Simulation summary

* (101) surface of α-cristobalite SiO2 with 4.9 Q³ silanols per nm², reaction Y-O-H* + ZnEt2 → Y-O-ZnEt* + C2H6 (next cycle's ligand exchange; following O-H* + YCp3 → O-Y(C5H5)2* + CpH and then O-Y(C5H5)2* + H2O → O-Y(C5H5)(OH)* + CpH and then O-Y(C5H5)(OH)* + H2O → O-Y(OH)2* + CpH; the grafted Y is bonded to three O and one OH of the surface), 1.63 nm² supercell: rev-vdW-DF2//r2SCAN+rVV10 (remark: r2SCAN+rVV10 missed its lab check on barriers; a surface group had already gained or lost an atom, unlike in the equation; the reference surface relaxed to a lower form; the starting fragment isn't quite the equation's) ΔE‡ relative to the adsorbed reactants 1.22 eV, transition-state energy relative to the separated reactants 0.41 eV, backward activation energy from the adsorbed product complex 1.73 eV, overall energy barrier including desorption (largest rise from any state to a subsequent one) 1.22 eV
* dimer-reconstructed Si(100)-(2×1) surface with each dimer atom capped by one I, etch step (*Si)2(*SiI)SiI + I(g) → Si-I-Si, with the radical bridging the two atoms whose bond has parted (I• breaking the Si-Si back bond), 1.18 nm² surface cell: HSE06-D3(BJ)//r2SCAN+rVV10 (remark: this method missed its lab check on barriers; a higher saddle may lie on the way; a lower path may exist; includes the strain of a crowded layer; its electronic state is in doubt; semilocal DFT tends to lower or remove radicals' barriers; the saddle may be that of another motion) reaction barrier with respect to the adsorbed reactant 1.30 eV, barrier for the reverse step, starting from an intermediate 0.15 eV, overall activation barrier (maximum energy increase from any state to a subsequent one) 1.30 eV
* Ge(111) with a monolayer of H (one on each outermost Ge atom), etch step (*Ge)Ge(OH)3 + HCl(g) → *GeH + GeCl(OH)3(g) (HCl breaking the last Ge-Ge back bond), 1.25 nm² surface cell: RPBE//r2SCAN+rVV10 (remark: r2SCAN+rVV10 missed its lab check on barriers) reaction barrier measured from the adsorbed initial state 1.74 eV, transition-state energy relative to the separated reactants 1.61 eV, backward barrier from the surface-bound products 1.63 eV
* β-Si3N4(0001), surface coverage 6.0 NH2 nm⁻² and 6.0 NH nm⁻², reaction N-H* + HfI4 → N-HfI3* + HI (first ligand exchange), 1.50 nm² surface cell: HSE06-D3(BJ)//r2SCAN+rVV10 (remark: r2SCAN+rVV10 missed its lab check on barriers; a lower path may exist) activation energy with respect to the adsorbed reactant 0.47 eV